Simulation summary

Q: What does transition-state theory on optB88-vdW//r²SCAN+rVV10 (no better than guessing on published processes) give for the initial uptake of MoO2Cl2 after the inhibitor (dimethylamino)trimethylsilane (100 Pa; a full layer wherever it stays) on clean (110) surface of molybdenum in comparison with amorphous TiO2 bearing 4.1 OH per square nanometer (precursor supplied at 10 Pa) (remark: r2SCAN+rVV10 missed its lab check on sticking probabilities; first steps on ideal surfaces, not a film's selectivity; one patch of a glass that a learned potential made; the limits are for a further step that takes 1 s or no time; this approach missed its lab check on selectivity; uptake on Mo(110) may be too high; uptake on TiO2 may be too low)?
A: The lower limit of log10 of the uptake rate on Mo(110) over that on TiO2 (400 °C) is 10.8, the lower limit of log10 of the uptake rate on Mo(110) over that on TiO2 (550 °C) is 9.6, the upper limit of log10 of the uptake rate on Mo(110) over that on TiO2 (400 °C) is 13.9 and the upper limit of log10 of the uptake rate on Mo(110) over that on TiO2 (550 °C) is 14.6.